Calculated properties

Formula & Theory & Distance to the nearest Mo atom (at the easiest hop's saddle) [Å] & Height above the clean surface's outermost atom (at the easiest hop's saddle) [Å] & Bader charge (at the easiest hop's saddle) [e] & Magnitude of its Hirshfeld spin moment (at the easiest hop's saddle) [μB] \\
\hline
isolated Au adatom on Mo(100) & GGA-PBEsol & 2.63 & 1.99 & -0.58 & 0.00 \\